First-principles data

| crystal | case | method | remark | result |
|---|---|---|---|---|
| α-cristobalite SiO2(101) with 4.9 single silanols per nm² | reaction O-SiH3* + OH → O-SiH2* + H2O (hydrogen abstraction by a radical; following O-H* + SiH3(NiPr2) → O-SiH3* + HNiPr2; the grafted Si is bonded to one O of the surface), 1.63 nm² cell | HSE06-D3(BJ)//r2SCAN+rVV10 with a ωB97M-V cluster correction | not checked against measurements; no saddle was found | overall ΔE‡ including the desorption step (greatest rise from any state to any that follows it) 0.59 eV |
| MgF<sub>2</sub> (110) surface | ligand transfer F* + Sn(acac)2 → acac* + SnF(acac), which hands acac to a top Mg atom (originally bonded to 5 F), 1.58 nm² cell | RPBE//r2SCAN+rVV10 | r2SCAN+rVV10 missed its lab check on barriers; a lower path may exist; a more strongly bound state lies off this path; the saddle may be that of another motion | E<sub>a</sub>,overall (largest rise from any state to a later one, incl. desorption) 1.55 eV |
| inward diffusion of B at the Rh(110) surface | 1.6 B atoms/nm², from its most stable site up to 2.15 Å deep to that 2.15 to 4.3 Å deep | RPBE on rescaled rev-vdW-DF2 geometries | not checked against measurements; a host atom moved far off its site | overall activation energy (no ZPE) 1.94 eV |
| bare TiN(100) | etch step *Ti + *NH2 + HBr(g) → *Ti-Br + NH3(g) (HBr turning NH2 into NH3; once the site has reacted with 2 HBr), 1.16 nm² cell | rev-vdW-DF2//r2SCAN+rVV10 | not checked against measurements; a barrierless path may exist; a higher saddle may lie on the way | E<sub>a</sub>,overall (largest rise from any state to a later one, incl. desorption) 0.92 eV |
| outward diffusion of N at the Cu(110) surface | 1.8 N atoms/nm², from its most stable site 2.15 to 4.3 Å deep to that up to 2.15 Å deep | RPBE on rescaled rev-vdW-DF2 geometries | the same calculation in rev-vdW-DF2 missed its lab check; a whole plane shifted sideways, so it may depend on the slab's size | overall activation energy (no ZPE) 0.68 eV |
| hydroxylated rutile SnO<sub>2</sub>(110) with 4.7 terminal OH and 4.7 bridging OH per nm² | reaction O-H* + Sn(NEtMe)4 → O-Sn(NEtMe)3* + HNEtMe (first ligand exchange), 1.29 nm² cell | HSE06-D3(BJ)//r2SCAN+rVV10 | r2SCAN+rVV10 missed its lab check on barriers; a barrierless path may exist; a lower path may exist; other bonds change too; sensitive to the slab's thickness | E<sub>a</sub>,overall incl. desorption (largest energy increase from any state to a later one) 0.89 eV |
| LiF (100) surface | ligand transfer F* + Al(NMe2)3 → NMe2* + AlF(NMe2)2, which hands NMe2 to a top Li atom (originally bonded to 5 F), 1.18 nm² cell | r2SCAN+rVV10 | this method missed its lab check on barriers; a higher saddle may lie on the way; a lower path may exist; a surface atom is also pulled from its site; the product has a lower form; the saddle may be that of another motion | E<sub>a</sub>,overall (largest rise from any state to a later one, incl. desorption) 4.22 eV |
| N diffusion into the stepped Ru(10-15) surface | the most weakly bound atom of an adsorbed layer of 9.9 N atoms/nm² (10 per cell), with the others left on the surface, from its most stable site up to 2.15 Å deep to that 2.15 to 4.3 Å deep | r2SCAN+rVV10 on rescaled rev-vdW-DF2 geometries | not checked against measurements | overall activation energy (no ZPE) 2.11 eV |